First-principles data

We ran LAK on r²SCAN geometries on an O atom (bonded to 3 In and 1 Zn at 1.94 to 2.18 Å) in low-density amorphous structure of InGaZnO₄ at 5.53 grams per cubic centimetre (non-defective cell, melt-quench realization 8) (remark: such values missed their lab check; a learned potential made the glass) and found that its ¹⁷O QCC (C_Q) is -2.30 MHz.